Simulation summary

Cu₄AuCo (space group Pmmm, #47)
functional: DFT (LDA)
remark: doubtful: it includes the strain energy of another functional's geometry
enthalpy of formation: 0.10 eV atom⁻¹